Simulation summary

With HSE06, we obtain for V_{Ag}^{0} (2-fold site) in Ag3SbF12 (P-1) (simulation box of 32 atoms) a calculated widest DOS gap near the Fermi level E_F of 1.481 eV, a calculated HOMO-LUMO gap of 1.481 eV, a net spin magnetization integrated over the cell of 1 Bohr magnetons and a maximum spin magnetic moment on a single atom of 0.674 Bohr magnetons.